{"compound": "α-cristobalite SiO₂(101) surface with 4.9 single silanol groups per nm²", "system": "band of the torsion of OH bonded to Si (the lower in wavenumber of 2 such; one mode per cell) at the reacting site after the step O-H* + SiMe3(NEt2) → O-SiMe2(NEt2)* + CH4, cell covering 1.6 square nanometres", "method": "r2SCAN+rVV10", "remark": "such values missed their lab check in r2SCAN+rVV10; the product may have lower forms; less sure, as it couples to atoms that were held", "harmonic wavenumber [cm-1]": 611, "harmonic wavenumber with D in place of H [cm-1]": 440}